{"compound": "Ba3 Cd1 Mg1 Sb2 Te2", "space_group": "R3m", "method": "r²SCAN+rVV10", "modulus of rigidity (G) [GPa]": 22, "E [GPa]": 55}
{"compound": "Ir1 Ru3 Te8", "space_group": "P2/m", "method": "r²SCAN", "modulus of rigidity (G) [GPa]": 65, "E [GPa]": 165}
{"compound": "Mo3Ni20B6", "space_group": "Imm2", "method": "r²SCAN", "modulus of rigidity (G) [GPa]": 96, "E [GPa]": 257}
{"compound": "P6 Pb1 Sn2 Zn3", "space_group": "Fdd2", "method": "r²SCAN+rVV10", "modulus of rigidity (G) [GPa]": 41, "E [GPa]": 104}
{"compound": "Sb2 Sc1 Zn1 Zr4", "space_group": "I4/mcm", "method": "r²SCAN+rVV10", "modulus of rigidity (G) [GPa]": 58, "E [GPa]": 149}
{"compound": "Ni5 Zn8", "space_group": "I-43m", "method": "LDA", "modulus of rigidity (G) [GPa]": 59, "E [GPa]": 160}
{"compound": "Al1 B6 Mg1", "space_group": "Cmce", "method": "r²SCAN", "modulus of rigidity (G) [GPa]": 115, "E [GPa]": 274}
{"compound": "Hf1 S2 Se2 Zr1", "space_group": "P3m1", "method": "r²SCAN+rVV10", "modulus of rigidity (G) [GPa]": 25, "E [GPa]": 61}